DFT results

Gd2Ni17 in P6_3/mmc; DFT-r2SCAN; saturation magnetic polarisation J_s 0.25 T; P(E_F) 68 % [measured: saturation moment per atom 0.493 μB (possible nickel contamination, not corrected)]